Simulation summary

CrP2 (chromium diphosphide) (C2/m, monoclinic), (100)-oriented surface, 7.1 Å film
functional: MS1
density of states within about 0.2 eV of the Fermi energy: 0.339 states/eV per atom

MoNi8 (I4/mmm, tetragonal)
functional: HSE06
computed E_gap: 0.00 eV

EuZnIn (Imm2, orthorhombic)
functional: PET-OMat-S (machine-learned potential)
ΔH_f: -0.43 eV/atom

Hf2TiS4Se2 (P-3m1, trigonal), point defect Cl_S (next to 3 Ti), 25% Cl
functional: rev-vdW-DF2
total spin magnetic moment of the cell: 0.981 μB
maximum spin magnetic moment on a single atom: 0.805 μB